Compound & Case & Method & Remark & Formation energy at the metal gate Fermi level, chemical potential from H2 molecules [eV] \\
\hline
interstitial H in a stack of amorphous HfO2 between TiN(111) electrodes with 5.2 more O per nm² & 8.9 Å from the electrode's outer plane at interface 1, in the amorphous HfO2, 8.6×10¹³ per cm² & LAK & one site in one model; the defect moves or rebonds away from this site; includes a wider rearrangement of the stack; only one void was searched; not checked against measurements & -2.46 \\